Simulation summary

hexagonal CrMoP₂ (P6₃/mmc, no. 194) was studied in r2SCAN, where its density ρ equals 6.07 g cm⁻³, its formation energy with respect to competing phases equals 14 meV/atom, its energy of cohesion equals 4.60 eV atom⁻¹ and its electronic DOS g(E_F) equals 0.31 per eV per atom.